Calculated properties

3R-molybdenum disulfide in R3m, no. 160, Ru in an interstitial position (Ru_{i}) / r²SCAN+rVV10 / distance from the Ru atom to its nearest neighbour, S (charge +2) 2.34 Å / distance from the Ru atom to its nearest neighbour, S (charge +1) 2.31 Å / distance from the Ru atom to its nearest neighbour, S (charge 0) 2.29 Å